First-principles data

[optB88-vdW//r2SCAN+rVV10] amorphous SiO2 with 4.1 OH per nm², reaction O-H* + HfCl4 → O-HfCl3* + HCl at a full inhibitor layer of benzotriazole (bound by benzotriazole + OH* → C6H4N3* + H2O; 2.1 per nm²), less one molecule per cell,, 1.45 nm² cell (remark: not checked against measurements; one patch of a glass that a learned potential made; the reference layer relaxed to a lower form; the slab has a lower form): transition-state energy relative to the separated reactants = -0.19 eV, ETS − EIS, with the adsorbed state as initial state (IS) = 1.19 eV, change in transition-state energy on inhibition, inhibited minus uninhibited, most favourable site on each surface = 0.50 eV, adsorbed-product state energy with respect to the isolated reactants = -0.48 eV, ΔE, separated reactants → separated products = -0.51 eV